Boltzmann equation in r2SCAN predicts that Sr3(BO3)2 [No. 58] (temperature: 300) has a mean lattice thermal conductivity in r2SCAN at 300 K of 3.07 W/(m K), a lattice thermal conductivity in its worst direction at 300 K by the Boltzmann equation in r2SCAN of 2.95 W/(m K), a ratio of the best direction's lattice thermal conductivity to the worst's at 300 K by the Boltzmann equation in r2SCAN of 1.07, a mean width of the phonons, as a share of their frequency, at 300 K by the Boltzmann equation in r2SCAN of 2.50 % and a share of the lattice thermal conductivity that is tunnelling between modes at 300 K by the Boltzmann equation in r2SCAN of 8.00 %. r2SCAN+rVV10 predicts that In3AlCl6(001) surface [No. 36] has a surface energy of 0.12 J/m². DFT (r2SCAN) predicts that ZrSiS(001) surface [No. 129] has a surface energy of 0.36 J/m². DFT (r2SCAN) gives Ag3Hg [No. 194] a phonon-limited resistivity at 300 K along the best direction in r2SCAN of 4.53 μΩ cm. Boltzmann equation in r2SCAN gives alpha-BaAlF5 a share of the lattice thermal conductivity that is tunnelling between modes at 300 K by the Boltzmann equation in r2SCAN of 19.07 %, a ratio of the lattice thermal conductivity in r2SCAN at 300 K in the best direction to that in the worst of 1.34, a lattice thermal conductivity in r2SCAN at 300 K in the worst direction of 1.42 W/(m K), a mean width of the phonons, as a share of their frequency, in r2SCAN at 300 K of 2.9 % and a mean lattice thermal conductivity at 300 K by the Boltzmann equation in r2SCAN of 1.62 W/(m K). hybrid DFT (HSE06) gives In2TeSe4 [No. 87] a theoretical least direct gap of 2.20 eV and a theoretical band gap with spin-orbit coupling of 2.04 eV. DFT (r2SCAN) predicts that the (11-1) surface of Ti4ON [P2/m] has a surface energy of 2.14 J/m². r2SCAN, from the optical spectrum gives Cu4Zn3Ga [P4/mmm] a plasma energy of the free electrons of 9.03 eV. OFR2 gives CoAl6Ge2 [No. 189] a formation energy of -0.15 eV per atom. HSE06, with r2SCAN's spin-orbit correction predicts that La3YO6 [No. 148] (wavelength: 850, thickness: 1000, diameter: 20, bias: 1, gap: HSE06, bands: semilocal) has a theoretical band gap in the photodiode of 5.37 eV. G₀W₀@HSE06 (with r2SCAN's spin-orbit coupling added) predicts that Li3LaAs2 [P-3m1] (start: HSE06) has a least direct gap by G0W0 from HSE06 with spin-orbit coupling of 1.50 eV and an excess of the least direct gap over the band gap by G0W0 from HSE06 with spin-orbit coupling of 0.54 eV. DFT (r2SCAN) gives La4CoNi(012) surface [No. 11] (ISPIN = 1) a surface energy of 0.75 J/m². G₀W₀@r2SCAN predicts that RuTeSe [P213] (start: r²SCAN) has a least direct gap by G0W0 from r2SCAN of 0.73 eV and an excess of the least direct gap over the band gap by G0W0 from r2SCAN of 0.19 eV. hybrid DFT (HSE06) gives wolframite NiWO4 a free path beyond which half of the heat is carried at 300 K by the Boltzmann equation in HSE06 of 30.4 nm and a share of the heat-carrying phonons' scattering that is by four-phonon collisions at 300 K by the Boltzmann equation in HSE06 of 3.8 %. G₀W₀@r2SCAN predicts that RbPrTe4 [No. 125] (remark: 4f levels left out) has a theoretical least direct gap by G0W0, before the exciton of 2.00 eV. DFT (r2SCAN) gives Ti2Pt [No. 227] a volume of 16.8 Å³ per atom. DFT (r2SCAN) gives Ni2Ga(11-22) surface [No. 194] (ISPIN = 1) a work function of 4.60 eV. r2SCAN+rVV10 gives KNdGeS4 [No. 4] a volume of 25.7 Å³ per atom. DFT (r2SCAN) predicts that delafossite CuAlO2(01-12) surface [No. 166] has a surface energy of 1.09 J/m². r2SCAN+DMFT at 600 K with no U on the anions, paramagnetic, from the conductivity under 0.5 eV gives perovskite MnVO3 (remark: as a metal, which may be false) a plasma energy of the conductivity under 0.5 eV by DMFT of 2.25 eV. DD-RSH-CAM with spin-orbit coupling predicts that Al2Ge4O11 [No. 2] has a theoretical excess of the least direct gap over the band gap by DD-RSH-CAM of 0.00 eV. r2SCAN+rVV10 predicts that the (0001) surface of Rh2Pt7 [P-31m] has a work function of 5.56 eV. r2SCAN+rVV10 gives Ba3Ge2N2(20-1) surface [No. 11] a work function of 2.57 eV. r2SCAN with independent particles and HSE06's gap, at 589 nm predicts that Zn2GaO2N [Cmc21] has a birefringence at 589 nm, if that lies below the direct gap of 0.028 and a refractive index at 589 nm, if that lies below the direct gap of 2.13. DFT (r2SCAN) gives the (111) surface of Y4RuCd [F-43m] a surface energy of 1.05 J/m². DFT (r2SCAN) predicts that LaRu2C2 [Fddd] has a net magnetic moment of 0.00 μB per atom. DFT (r2SCAN) predicts that Y6ZrO12 [No. 148] has a density of 5.17 g/cm³ and a cohesive energy of 6.98 eV/atom. DFT (r2SCAN) gives MgAl2Si2 [No. 164] a volume of 19.1 Å³ per atom. Boltzmann equation in r2SCAN predicts that perovskite HoCrO3 has a share of the lattice thermal conductivity that is tunnelling between modes at 300 K by the Boltzmann equation in r2SCAN of 3.66 % and a mean width of the phonons, as a share of their frequency, at 300 K by the Boltzmann equation in r2SCAN of 1.42 %. hybrid DFT (HSE06) gives AgGaTeSe [Cc] a net magnetic moment of 0.00 μB per atom. r2SCAN+rVV10 gives CaAg6Ge2 [P-3m1] a formation energy of -0.10 eV per atom. r2SCAN+rVV10 gives SbAs2S4 [P1] a formation energy of -0.14 eV per atom.